crystal  case  functional  remark  result
gas-phase ligand-exchange reaction ScBr3 + SiF4 → ScBr2F + SiBrF3  -  ωB97M-V//ωB97X-D3(BJ)  not checked against measurements  enthalpy change from reactants to products at 298 K 41.2 kJ mol⁻¹; reaction Gibbs free energy (T = 100 °C, p = 1 bar) 31.1 kJ mol⁻¹; reaction Gibbs free energy (T = 200 °C, p = 1 bar) 28.0 kJ mol⁻¹; reaction Gibbs free energy (T = 300 °C, p = 1 bar) 24.7 kJ mol⁻¹; reaction Gibbs free energy (T = 400 °C, p = 1 bar) 21.4 kJ mol⁻¹
gas-phase protolysis Hf(N(CH3)2)3Cp + N2H4 → Hf(N(CH3)2)3(NH2NH) + CpH  -  ωB97M-V//ωB97X-D3(BJ)  this method missed its lab check on transition metals' reaction enthalpies  enthalpy change from reactants to products at 298 K 55.3 kJ mol⁻¹; reaction Gibbs free energy (T = 100 °C, p = 1 bar) 44.6 kJ mol⁻¹; reaction Gibbs free energy (T = 200 °C, p = 1 bar) 41.9 kJ mol⁻¹; reaction Gibbs free energy (T = 300 °C, p = 1 bar) 39.3 kJ mol⁻¹; reaction Gibbs free energy (T = 400 °C, p = 1 bar) 36.7 kJ mol⁻¹
gas-phase ligand-exchange reaction SnCl2 + BBr3 → SnBrCl + BBr2Cl  -  r2SCAN-D4//ωB97X-D3(BJ)  not checked against measurements  enthalpy change from reactants to products at 298 K -22.8 kJ mol⁻¹
gas-phase abstraction Mo((CH3)3CN)2Cl2 + CH3 → Mo(CH3C(CH2)(CH3)N)((CH3)3CN)Cl2 + CH4  -  r2SCAN-D4//ωB97X-D3(BJ)  the same calculation in ωB97M-V missed its lab check on transition metals' reaction enthalpies; a species has a lower, rearranged form  enthalpy change from reactants to products at 298 K -12.5 kJ mol⁻¹
gas-phase reaction In(OH)Cl2 + H2O → In(OH)2Cl + HCl  -  PBE0-D3(BJ)//ωB97X-D3(BJ)  -  enthalpy change from reactants to products at 298 K 83.0 kJ mol⁻¹
gas-phase abstraction Ru(cod)(CO)3 + OH → Ru(cyclo[CH2CH2CHCHCH2CHCHCH])(CO)3 + H2O  cod: 1,5-cyclooctadiene  PW6B95-D3(BJ)//ωB97X-D3(BJ)  the same calculation in ωB97M-V missed its lab check on transition metals' reaction enthalpies  enthalpy change from reactants to products at 298 K -143.7 kJ mol⁻¹
gas-phase ligand-exchange reaction AlH(CH3)2 + BBr3 → AlH(CH3)Br + BBr2CH3  -  r2SCAN-D4//ωB97X-D3(BJ)  not checked against measurements  enthalpy change from reactants to products at 298 K -119.2 kJ mol⁻¹
gas-phase reaction MoCl3F3 + HCl → MoCl4F2 + HF  -  PW6B95-D3(BJ)//ωB97X-D3(BJ)  the same calculation in ωB97M-V missed its lab check on transition metals' reaction enthalpies  enthalpy change from reactants to products at 298 K 13.0 kJ mol⁻¹